{"formula": "OH-terminated amorphous SiO2 (4.1 OH nm⁻²)", "case": "reaction O-H* + Ru(tmm)(CO)3 → O-Ru(CO)3(tmm·H)* (Ru(tmm)(CO)3 = tricarbonyl(trimethylenemethane)ruthenium) at a full inhibitor layer of butanoic acid (bound by nPrCOOH + OH* → C4H7O2* + H2O; 3.4 per nm²), less one molecule per cell,, 1.45 nm² cell", "xc": "HSE06-D3(BJ)//r2SCAN+rVV10", "remark": "not checked against measurements; one patch of a glass that a learned potential made; the slab has a lower form", "reaction energy (from the separated reactants to the adsorbed products) [eV]": -0.66}
{"formula": "otherwise clean Si(001)-2×1, with its top layer of Ge", "case": "reaction SiH2Cl* → SiH2* + Cl* (decomposition of an adsorbed fragment; the group's Cl moves to a surface Ge atom that is three or more bonds from its site, and its Si atom bonds to a surface Ge atom that is two bonds from its site) at the two atoms of one dimer (Ge-SiH2Cl and Ge-Cl), 2.36 nm² cell", "xc": "HSE06-D3(BJ)//r2SCAN+rVV10", "remark": "not checked against measurements; a state with two lone dangling bonds may have a lower, spin-polarized form", "reaction energy [eV]": 0.38}
{"formula": "clean W(110)", "case": "reaction Mo(CO)6 → Mo(CO)5* + CO* at a full inhibitor layer of trichloro(propyl)silane (bound by Si(nPr)Cl3 → SiC3H7* + 3 Cl*; 1.3 per nm²), 1.48 nm² cell", "xc": "r2SCAN+rVV10", "remark": "not checked against measurements; the inhibitors move aside, over an unknown barrier", "reaction energy (from the separated reactants to the adsorbed products) [eV]": -3.71}
{"formula": "CH3C(CH3)NCCHN(a) → CH3C(CH2)NCCHN(a) + H(a) on CoSi(100)-Co/Si", "xc": "r2SCAN+rVV10//rev-vdW-DF2", "remark": "not checked against measurements; the slab's lower magnetic state isn't used", "reaction energy (each species adsorbed separately) [eV]": 0.13}
{"formula": "SiHBr3_ads → SiBr3_ads + H_ads on silicon-terminated Mo3Si(110)", "xc": "rev-vdW-DF2", "remark": "not checked against measurements", "reaction energy (each species adsorbed separately) [eV]": -1.19}
{"formula": "the reaction Al(C2H5)2(Cp)* → Al(C2H5)(Cp)* + C2H5* on Al-terminated γ-TiAl(110)", "xc": "RPBE//rev-vdW-DF2", "remark": "this method puts whole depositions too far uphill", "reaction energy (each species adsorbed separately) [eV]": -0.41}
{"formula": "the reaction Al(CH2CHCH2)(C2H5)2* → Al(C2H5)2* + CH2CHCH2* on Al/Ni-terminated NiAl(110)", "xc": "optB88-vdW//rev-vdW-DF2", "remark": "this method puts whole depositions too far uphill", "reaction energy (each species adsorbed separately) [eV]": -0.15}
{"formula": "amorphous SiBCN with 8% H (modelled as Si28B24N54C8H10)", "case": "reaction B-N + H2 → B-H + H-N of one molecule with one B-N bond, mean over 3 typical bonds", "xc": "r2SCAN+rVV10", "remark": "this method missed its lab check on reaction energies; the glass is a bond-switching model; this glass's gap and easiest reactions may be those of defects; at some sites the attacked bond doesn't fully break", "reaction energy (from the free gas and the empty glass, negative if favourable) [eV]": 0.20}